DFT results

1. ordered Hg0.5Zn0.5As2 in P4_1, (001) slab: r²SCAN+rVV10 surface energy 0.5 J/m²
2. Li2Si2O5 in Pbcn, (001) slab: r²SCAN surface energy 0.5 J/m²
3. Sn3SbTe2 in Immm, (001) slab: r²SCAN+rVV10 surface energy 0.3 J/m²
4. Sc2WOs3 in P63/mmc, (20-21) surface: LDA surface energy 2.9 J/m²
5. CuBe in P2_13, (211) slab: r²SCAN surface energy 2.0 J/m²
6. Ta2CP in P6_3/mmc, (10-10) slab: r²SCAN surface energy 2.0 J/m²
7. Sr2TiTaO6 in I4/m, (100) slab: r²SCAN+D3 surface energy 1.7 J/m²
8. ordered PtSe0.25S0.75 in P-4m2, (102) slab: r²SCAN surface energy 0.9 J/m²
9. ZnBr2 in Ibam, (100) slab: r²SCAN+rVV10 surface energy 0.1 J/m²
10. Y2Hg9Ge4F24 in P-1, (001) slab: r²SCAN+D4 surface energy 0.3 J/m²
11. Ti4SiAs3 in P-6m2, (10-11) slab: r²SCAN surface energy 1.3 J/m²
12. AgCuF5 in C2/c, (100) surface: r²SCAN surface energy 0.6 J/m²